{"compound": "Cd4S2SeTe", "space_group": "P3m1", "method": "PET-MAD-S 1.6 (machine-learned potential)", "incompressibility [GPa]": 50}
{"compound": "Cd5ZnSTe5", "space_group": "P3m1", "method": "PET-OMat-S+D3(BJ) (machine-learned potential)", "incompressibility [GPa]": 43}